Calculated properties

Within HISS, the complex formed by a carbon-on-oxygen substitution and a tin-on-hafnium substitution in monoclinic hafnium oxide (4-coordinate O site, mean O–Hf bond length 2.20 Å, spin-only moments 1 μB (charge -1) and 0 μB (charge -2)) (remark: one charge is never the lowest (negative U); such values missed their lab check) is found to have a photon energy of vertical emission on electron capture at charge -1, if radiative of 1.80 eV and a vertical optical ionization energy, electron to the conduction band, initial charge state -2 of 3.90 eV.